At the r²SCAN level, As substituting for Si at the Σ5 (001) twist grain boundary in diamond-cubic Si (substituting for Si 3.2 Å from the boundary plane, charge +1, one solute atom per 1.48 nm²) (remark: not checked against measurements; no finite-size charge correction) shows a segregation energy from a substitutional site in bulk Si (negative if bound) of -0.17 eV.